[r2SCAN+rVV10] Ge(100)-p(2×2) + 1.6 F/nm², adsorbed on the bare buckled-dimer surface, 1.28 nm² cell (remark: from a provisional projection): mean F-Ge ICOHP (added F bonded to 1 Ge) = -6.75 eV, mean F-Ge bond order ICOBI (added F bonded to 1 Ge) = 0.66